{"compound": "KClF2", "space_group": "R-3m", "method": "PET-MAD-S 1.6+D3(BJ) (machine-learned potential)", "remark": "without LO-TO splitting", "highest zone-center phonon [cm⁻¹]": 449}
{"compound": "MgPdGa", "space_group": "Pnma", "method": "GGA-PBEsol", "remark": "without LO-TO splitting", "highest zone-center phonon [cm⁻¹]": 277}
{"compound": "Fe3Pt2Pd", "space_group": "P4/mmm", "method": "PET-OMat-S (machine-learned potential)", "remark": "without LO-TO splitting", "highest zone-center phonon [cm⁻¹]": 282}
{"compound": "orthorhombic perovskite NaOsO3", "method": "GGA-PBEsol", "remark": "without LO-TO splitting", "highest zone-center phonon [cm⁻¹]": 744}
{"compound": "Ag2GaS3", "space_group": "Cc", "method": "PET-OMat-S (machine-learned potential)", "remark": "without LO-TO splitting", "highest zone-center phonon [cm⁻¹]": 322}
{"compound": "Ti3Pd4In2", "space_group": "P-3m1", "method": "MACE-MPA-0 (machine-learned potential)", "remark": "without LO-TO splitting", "highest zone-center phonon [cm⁻¹]": 176}
{"compound": "Ta4Nb5", "space_group": "P-3m1", "method": "GGA-PBEsol", "remark": "without LO-TO splitting", "highest zone-center phonon [cm⁻¹]": 202}
{"compound": "PdAg4Zn5", "space_group": "P4/mmm", "method": "MACE-MPA-0 (machine-learned potential)", "remark": "without LO-TO splitting", "highest zone-center phonon [cm⁻¹]": 149}
{"compound": "SrNiSi2", "space_group": "R-3m", "method": "GGA-PBEsol", "remark": "without LO-TO splitting", "highest zone-center phonon [cm⁻¹]": 327}
{"compound": "ScZrZn2", "space_group": "P4/mmm", "method": "GGA-PBEsol", "remark": "without LO-TO splitting", "highest zone-center phonon [cm⁻¹]": 212}
{"compound": "CoPt5", "space_group": "Cmmm", "method": "MACE-MPA-0 (machine-learned potential)", "remark": "without LO-TO splitting", "highest zone-center phonon [cm⁻¹]": 184}
{"compound": "CaMgSbI", "space_group": "R-3m", "method": "rVV10", "remark": "without LO-TO splitting", "highest zone-center phonon [cm⁻¹]": 248}